Computed values

When Cs4Te2Se3S (110) in #6 is calculated with r²SCAN+rVV10, the specific surface energy is 0.29 J/m2.
We ran r²SCAN+rVV10 on the (211) surface of Ga2SiPo in I-42d and found that its specific surface energy is 0.78 J/m2.
We ran r²SCAN on Ta7Mo2Ga3 (201) in #131 and found that its specific surface energy is 2.44 J/m2.
We ran r²SCAN+rVV10 on Sb2As2Te5S (10-17) in #160 (remark: perhaps lowered by a distortion) and found that its specific surface energy is 0.35 J/m2.
We ran r²SCAN+rVV10 on LiAlGe6 (031) in #2 and found that its specific surface energy is 1.11 J/m2.
When the (101) surface of HgIn2Te4 in P-42m is calculated with r²SCAN+rVV10, the specific surface energy is 0.45 J/m2.
When the (121) surface of KBaCu2Sb2 in Pnnm is calculated with r²SCAN+rVV10, the specific surface energy is 0.70 J/m2.
When Fe3RhO6 (0001) in #146 is calculated with r²SCAN+U, the specific surface energy is 1.27 J/m2.
We ran r²SCAN on the (10-17) surface of V4CAs3 in P63/mmc and found that its specific surface energy is 1.72 J/m2.
We ran r²SCAN on the (12-32) surface of Ta2VMn3 in P-3m1 (no spin) and found that its specific surface energy is 3.52 J/m2.
We ran r²SCAN on Mg2SnGeN4 (210) in #31 and found that its specific surface energy is 1.74 J/m2.
We ran r²SCAN on Al2(CN2)3 (10-11) in #167 and found that its specific surface energy is 0.67 J/m2.